Calculated properties

According to r2SCAN, an In atom (bonded to 5 O; 3.43 Å from the defect) at interstitial H (charge -1; as H on metal; nearest metals Zn at 1.6 Å, In at 1.9 Å, In at 3.0 Å, In at 3.4 Å and In at 3.5 Å) in amorphous oxide with a metal composition of In:Ga:Zn = 3:1:1 (remark: such values missed their lab check, which had only other elements; a learned potential made the glass; usually not the lowest form at this charge) has a ¹¹⁵In quadrupole coupling C_Q (eQV_zz/h) of -260 MHz and an electric-field-gradient (EFG) asymmetry η of 0.75.
At the r2SCAN level, an In atom (bonded to 5 O at 2.05 to 2.28 Å) (the higher in coupling of 2 such) in am-In2O3 (no defects, quench #5) (remark: such values missed their lab check, which had only other elements; a learned potential made the glass) shows a ¹¹⁵In quadrupole coupling C_Q (eQV_zz/h) of 148 MHz and an electric-field-gradient (EFG) asymmetry η of 0.30.
According to r2SCAN, an In atom (bonded to 6 O at 2.12 to 2.30 Å) in amorphous indium zinc oxide with an atomic In:Zn ratio of 1:2 (no defects, quench #6) (remark: such values missed their lab check, which had only other elements; a learned potential made the glass) has a ¹¹⁵In quadrupole coupling C_Q (eQV_zz/h) of 108 MHz and an electric-field-gradient (EFG) asymmetry η of 0.77.
According to HSE06 on r2SCAN geometries, an In atom (with a share of the trapped electrons; neighbours O at 2.14, 2.15, 2.17 and 2.30 Å; nearest metal In at 3.00 Å; 1.72 Å from the defect) at an O vacancy (charge 0; the missing O was bonded to 4 In; nearest metals In at 1.7 Å, In at 2.0 Å, In at 2.5 Å, In at 2.9 Å and Zn at 3.7 Å) in amorphous oxide with a metal composition of In:Ga:Zn = 10:1:1 (remark: such values missed their lab check, which had only other elements; a learned potential made the glass) has a ¹¹⁵In quadrupole coupling C_Q (eQV_zz/h) of 132 MHz and an electric-field-gradient (EFG) asymmetry η of 0.70.
At the HSE06 on r2SCAN geometries level, an In atom (bonded to 6 O at 2.13 to 2.35 Å) (the higher in coupling of 2 such) in amorphous indium zinc oxide with an atomic In:Zn ratio of 2:1 (no defects, quench #3) (remark: such values missed their lab check, which had only other elements; a learned potential made the glass) shows a ¹¹⁵In quadrupole coupling C_Q (eQV_zz/h) of -83 MHz.
According to HSE06 on r2SCAN geometries, an In atom (bonded to 6 O; to 5 O without the defect; 3.29 Å from the defect) at an O vacancy (charge +2; the missing O was bonded to 2 In and 1 Zn; nearest metals Zn at 1.9 Å, In at 1.9 Å, In at 2.3 Å, In at 3.1 Å and In at 3.2 Å) in amorphous In-Ga-Zn oxide (In:Ga:Zn = 4:1:1) (remark: such values missed their lab check, which had only other elements; a learned potential made the glass) has a ¹¹⁵In quadrupole coupling C_Q (eQV_zz/h) of 89 MHz.
At the r2SCAN level, an In atom (bonded to 5 O; 3.64 Å from the defect) at an O vacancy holding one H (charge -1; as H on metal; the missing O was bonded to 1 In and 3 Zn; nearest metals In at 1.7 Å, Zn at 1.9 Å, Zn at 2.0 Å, Zn at 2.2 Å and Zn at 3.1 Å) in amorphous indium zinc oxide with an atomic In:Zn ratio of 1:3 (remark: such values missed their lab check, which had only other elements; a learned potential made the glass; it may ionize in a larger cell; metals trap two of the electrons, and in HSE06 such forms are almost never as stable as charge +1) shows a ¹¹⁵In quadrupole coupling C_Q (eQV_zz/h) of 313 MHz and an electric-field-gradient (EFG) asymmetry η of 0.32.
At the r2SCAN level, an In atom (bonded to 5 O; to 4 O without the defect; 2.12 Å from the defect) at an O vacancy (charge +2; the missing O was bonded to 1 In and 2 Ga; nearest metals Ga at 2.1 Å, In at 2.1 Å, Ga at 2.6 Å, Ga at 3.0 Å and In at 3.5 Å) in amorphous In-Ga-Zn oxide (In:Ga:Zn = 1:4:1) (remark: such values missed their lab check, which had only other elements; a learned potential made the glass) shows a ¹¹⁵In quadrupole coupling C_Q (eQV_zz/h) of 110 MHz and an electric-field-gradient (EFG) asymmetry η of 0.59.
According to r2SCAN, an In atom (bonded to 6 O; 3.49 Å from the defect) at interstitial H (charge -1; as H on metal; nearest metals Zn at 1.6 Å, Zn at 1.7 Å, Zn at 2.8 Å, Zn at 2.8 Å and Ga at 3.0 Å) in amorphous oxide with a metal composition of In:Ga:Zn = 2:1:3 (remark: such values missed their lab check, which had only other elements; a learned potential made the glass; usually not the lowest form at this charge; the sign means little, as η is near 1) has a ¹¹⁵In quadrupole coupling C_Q (eQV_zz/h) of -212 MHz and an electric-field-gradient (EFG) asymmetry η of 0.91.
At the HSE06 on r2SCAN geometries level, an In atom (bonded to 6 O at 2.07 to 2.31 Å) in amorphous In-Ga-Zn oxide (In:Ga:Zn = 5:1:6) (defect-free, quenched sample 6) (remark: such values missed their lab check, which had only other elements; a learned potential made the glass) shows a ¹¹⁵In quadrupole coupling C_Q (eQV_zz/h) of -213 MHz.
At the HSE06 on r2SCAN geometries level, an In atom (bonded to 5 O; 3.84 Å from the defect) at interstitial H (charge -1; as H on metal; nearest metals Ga at 1.5 Å, Ga at 2.4 Å, Ga at 2.8 Å, Ga at 3.1 Å and Ga at 3.3 Å) in amorphous oxide with a metal composition of In:Ga:Zn = 2:3:1 (remark: such values missed their lab check, which had only other elements; a learned potential made the glass; usually not the lowest form at this charge; includes a lasting rearrangement of the glass) shows a ¹¹⁵In quadrupole coupling C_Q (eQV_zz/h) of 248 MHz.
According to LAK on r2SCAN geometries, an In atom (neighbours O at 2.10, 2.11, 2.17, 2.27 and 2.35 Å; H at 1.89 Å; nearest metal Ga at 3.16 Å; 1.89 Å from the defect) at an O vacancy holding one H (charge +1; as H on metal; the missing O was bonded to 3 In and 1 Ga; nearest metals In at 2.2 Å, In at 2.2 Å, In at 2.2 Å, Ga at 2.3 Å and Ga at 4.0 Å) in amorphous indium gallium oxide with an atomic In:Ga ratio of 2:1 (remark: such values missed their lab check, which had only other elements; a learned potential made the glass; the sign means little, as η is near 1) has a ¹¹⁵In quadrupole coupling C_Q (eQV_zz/h) of -174 MHz and an electric-field-gradient (EFG) asymmetry η of 0.88.
At the LAK on r2SCAN geometries level, an In atom (bonded to 6 O; 3.40 Å from the defect) at interstitial H (charge -1; as H on metal; nearest metals In at 1.9 Å, In at 2.0 Å, In at 2.8 Å, Zn at 3.0 Å and In at 3.2 Å) in amorphous indium zinc oxide with an atomic In:Zn ratio of 5:1 (remark: such values missed their lab check, which had only other elements; a learned potential made the glass; usually not the lowest form at this charge; includes a lasting rearrangement of the glass; the sign means little, as η is near 1) shows a ¹¹⁵In quadrupole coupling C_Q (eQV_zz/h) of 197 MHz.
At the r2SCAN level, an In atom (bonded to 5 O; to 6 O without the defect; 2.37 Å from the defect) at an O vacancy (charge +2; the missing O was bonded to 3 In and 1 Ga; nearest metals In at 2.3 Å, In at 2.4 Å, Ga at 2.4 Å, In at 2.5 Å and Ga at 3.7 Å) in amorphous oxide with a metal composition of In:Ga:Zn = 3:2:1 (remark: such values missed their lab check, which had only other elements; a learned potential made the glass) shows a ¹¹⁵In quadrupole coupling C_Q (eQV_zz/h) of -355 MHz and an electric-field-gradient (EFG) asymmetry η of 0.87.
At the r2SCAN level, an In atom (bonded to 4 O; 3.86 Å from the defect) at interstitial H (charge -1; as a hydroxyl; nearest metals Zn at 2.6 Å, Ga at 2.7 Å, In at 2.7 Å, In at 2.7 Å and Zn at 3.1 Å) in amorphous oxide with a metal composition of In:Ga:Zn = 2:1:1 (remark: such values missed their lab check, which had only other elements; a learned potential made the glass; it may ionize in a larger cell; metals trap two of the electrons, and in HSE06 such forms are almost never as stable as charge +1) shows a ¹¹⁵In quadrupole coupling C_Q (eQV_zz/h) of 156 MHz and an electric-field-gradient (EFG) asymmetry η of 0.87.
At the HSE06 on r2SCAN geometries level, an In atom (bonded to 5 O; 3.74 Å from the defect) at interstitial H (charge -1; as a hydroxyl; nearest metals Zn at 2.4 Å, Zn at 2.5 Å, In at 2.7 Å, In at 2.9 Å and In at 3.0 Å) in amorphous oxide with a metal composition of In:Ga:Zn = 2:1:2 (remark: such values missed their lab check, which had only other elements; a learned potential made the glass; it may ionize in a larger cell; metals trap two of the electrons, and in HSE06 such forms are almost never as stable as charge +1; includes a lasting rearrangement of the glass) shows a ¹¹⁵In quadrupole coupling C_Q (eQV_zz/h) of 261 MHz.